Simulation summary

RbBrF4 (space group I4/mcm) / r2SCAN+rVV10 / ΔHf: -1.77 eV atom⁻¹